DFT results

PBE+D3(BJ) gives a neutral O_i center in AlInO6Zn3 (#160) (relative to the pure elements, supercell of 33 atoms) (remark: doubtful: it includes the strain energy of another functional's geometry) a formation energy of 2.01 eV.
SevenNet-0 (machine-learned potential) gives a neutral Y_Au center in AuO2Y (#194) ((0001) biaxial strain ε = -1.5%, 32-atom cell, relative to the pure elements) a formation energy of -3.92 eV.
DFT-PBEsol gives a neutral P_In center (next to 1 As and 3 P) in AsIn3P2 (#44) (relative to the pure elements, supercell of 30 atoms) a formation energy of 2.20 eV.
rev-vdW-DF2 gives a neutral V_Te center (site 1 of 4) in MoSe4Te4W3 (#6) (relative to the pure elements, supercell of 24 atoms) a formation energy of 2.64 eV.
DFT-PBEsol gives a neutral V_S center in germanium monosulfide (GeS) (#160) (32-atom simulation cell, Ge-rich chemical potentials) (remark: doubtful) a formation energy of 1.38 eV.
DFT-PBE gives a neutral Sn-on-Li antisite in LiPd2Sn (Fm-3m) (32-atom cell, from the pure elements) a formation energy of 1.35 eV.
rev-vdW-DF2 predicts that a neutral V_Pt center (next to 6 S) in PtSSe (#156) (relative to the pure elements, supercell of 36 atoms) has a formation energy of 3.48 eV.
DFT-PBE predicts that a neutral V_N center (site 1 of 3) in Al2N5Sc3 (#166) (relative to the pure elements, supercell of 40 atoms) (remark: doubtful: it includes the strain energy of another functional's geometry) has a formation energy of 3.69 eV.
revPBE+D3 gives a neutral In vacancy in Al3InSb4 (P-43m) (32-atom cell, from the pure elements) (remark: doubtful: it includes the strain energy of another functional's geometry) a formation energy of 2.11 eV.
PET-MAD-S 1.6 (machine-learned potential) gives a neutral V_Cl center in ClIn2PPd3 (#160) (relative to the pure elements, supercell of 28 atoms) a formation energy of 1.90 eV.
PET-OMat-S (machine-learned potential) predicts that a neutral As_i center in AlAs5Ga4 (#8) (relative to the pure elements, supercell of 30 atoms) has a formation energy of 3.09 eV.
DFT-r2SCAN predicts that a neutral V_Ge center (site 6 of 8) in Ge2Si (#156) (36-atom simulation cell, Ge-rich chemical potentials) (remark: doubtful) has a formation energy of 2.73 eV.
PET-OMAD-S (machine-learned potential) gives a neutral V_Sn center (next to 2 Ge, 1 Si and 1 Sn) in GeSiSn (#6) (relative to the pure elements, supercell of 24 atoms) a formation energy of 2.16 eV.
DFT-r2SCAN gives a neutral V_Zr center in C2HfZr (#123) (relative to the pure elements, supercell of 32 atoms) a formation energy of 9.44 eV.
PET-OMat-S (machine-learned potential) gives a neutral V_Ni center in Al2NiRu (#123) (relative to the pure elements, supercell of 32 atoms) a formation energy of 1.41 eV.
PET-MAD-S 1.6 (machine-learned potential) predicts that a neutral Mo-on-Zr antisite in ZrMoN2 (P-6m2) (36-atom cell, from the pure elements) has a formation energy of 1.81 eV.
SevenNet-l3i5 (machine-learned potential) gives a neutral Mg_Cu center in C15 Cu2Mg (24-atom simulation cell, Cu-rich chemical potentials) a formation energy of 0.63 eV.
DFT-PBE gives a neutral Al_Ga center in AlGaP2 (#160) (relative to the pure elements, supercell of 28 atoms) (remark: doubtful: it includes the strain energy of another functional's geometry) a formation energy of -0.46 eV.
DFT-PBEsol gives a neutral N interstitial in InAlN2 (P3m1) (36-atom cell, from the pure elements) a formation energy of 2.79 eV.
PET-OMat-S+D3(BJ) (machine-learned potential) gives a neutral S-on-Se antisite (site 2 of 7) in Sn4SSe7 (Pm) (24-atom cell, from the pure elements) a formation energy of -0.21 eV.
rev-vdW-DF2 predicts that a neutral F_i center in lead sulfide (PbS) (#186) (36-atom simulation cell, Pb-rich chemical potentials) (remark: doubtful) has a formation energy of -2.33 eV.
DFT-r2SCAN gives a neutral V_Hf center in MoSi2-type CuHf2 (27-atom supercell at -1% equibiaxial strain parallel to (001), Cu-rich growth conditions) (remark: doubtful: it includes the strain energy of another functional's geometry) a formation energy of 3.11 eV.
PET-OMat-S (machine-learned potential) predicts that a neutral V_Mo center (site 2 of 2) in molybdenum mononitride (MoN) (#194) (32-atom simulation cell, Mo-rich chemical potentials) has a formation energy of 0.02 eV.
SevenNet-0 (machine-learned potential) predicts that a neutral Te_i center in wurtzite magnesium telluride (36-atom simulation cell, Mg-rich chemical potentials) has a formation energy of 3.28 eV.